When the band of the bend of OH bonded to Si (mixed with the rock of CH3 bonded to Si; 2 modes per cell) on SiO2(101) (α-cristobalite) terminated by 2.4 OH and 2.4 trimethylsilyloxy groups per nm² (1.6 nm² surface cell) is calculated with r2SCAN+rVV10 (remark: such values missed their lab check in r2SCAN+rVV10; one of several forms of this termination; less sure, as it couples to atoms that were held), the harmonic wavenumber of the band's lowest mode is 842 cm-1 and the harmonic wavenumber of the band's highest mode is 848 cm-1.